DFT results

4H-silicon carbide (P63mc, #186), Ti–As complex (Ti_Si–As_Si), 4H polytype, charge 0, spin 1/2, on the hexagonal site of Si and the quasi-cubic site of Si, about Cs symmetry by r2SCAN on HSE06 geometries → N↑ − N↓ summed over all As atoms 0.03 electrons, N↑ − N↓ summed over all C atoms 0.12 electrons, N↑ − N↓ summed over all Si atoms 0.12 electrons, N↑ − N↓ summed over all Ti atoms 0.73 electrons
GaAs (gallium arsenide), vacancy–S complex (V_Ga–S_As), charge 0, spin 1, about Cs symmetry by r2SCAN on HSE06 geometries (remark: the ground state is unsure) → N↑ − N↓ summed over all As atoms 1.70 electrons, N↑ − N↓ summed over all Ga atoms 0.29 electrons, N↑ − N↓ summed over all S atoms 0.01 electrons